Calculated properties

## (001) Ba7CaZn16O24 surface [Fmmm]
r2SCAN meta-GGA results
surface energy: 0.98 J m⁻²